DFT results

[DFT-r2SCAN] PtAuF6 (P-1): ⟨V_Bader⟩(Pt) = 12.2 Å^3, ⟨V_Bader⟩(Au) = 18.5 Å^3, ⟨V_Bader⟩(F) = 13.4 Å^3
[DFT-r2SCAN] LaMg2Ge2 (I4/mmm): nearest-neighbour Ge–Ge distance = 2.57 angstrom, Mg–Ge nearest-neighbor distance = 2.74 angstrom, La–Ge nearest-neighbor distance = 3.35 angstrom
[DFT-r2SCAN] Ba2MgGa3Sn4 (P-4m2): interband ε2 at 3 eV = 17, interband ε2 at 5 eV = 4.8
[DFT-r2SCAN] ThMn12-type YFe12 (I4/mmm): V/N = 13 Å³ per atom